compound	space group	system	functional	remark	γ_surf [J m-2]
cubic BeThO3 (210)	Pm-3m	-	r2SCAN	-	0.56
zirconium carbosulfide MAX phase (0001)	-	-	r2SCAN	-	1.69
rhombohedral NaTeO3 (01-12)	R3	-	r2SCAN	may be polar	0.42
tetragonal Ga2Sn2O7 (130)	I4/m	-	r2SCAN	-	1.11
monoclinic La2TiNbO3N3 (010)	Pm	-	r2SCAN	-	1.31
SbSiSe3	P-31m	(0001) surface	r2SCAN+rVV10	-	0.14
orthorhombic Ga3AlN4 (210)	Pmn21	-	r2SCAN	-	2.00
CaSi2Se2	P-3m1	(01-12) surface	r2SCAN+rVV10	perhaps lowered by a distortion	0.89
ScInSb2B3N3Te6	P3	(0001) surface	r2SCAN+rVV10	-	0.14
Pt5P5HS5Cl2	Pc	(310) surface	r2SCAN	-	0.77
lanthanum dititanate pyrochlore (210)	-	-	r2SCAN	perhaps lowered by a distortion	1.38
rhombohedral Ti2W3Re2Os (12-38)	R-3m	-	r2SCAN	-	3.54